Computed values

Task: estimate the MACE-MPA-0 (machine-learned potential) result for Cd2SnPbP3Bi in #1.
Answer: heat of formation 0.05 eV atom⁻¹

Task: estimate the PET-OMAD-S (machine-learned potential) result for TaSi6CGe6 in #8.
Answer: heat of formation 0.30 eV atom⁻¹